Formula	System	Method	Remark	ΔE$_{rxn}$ (species adsorbed separately) [eV]
acac_ad + NH$_3$_ad → Hacac_ad + NH$_2$_ad on the (110) surface of Mo	Hacac: acetylacetone (enol), acac: acetylacetonate	rev-vdW-DF2	not checked against measurements	0.41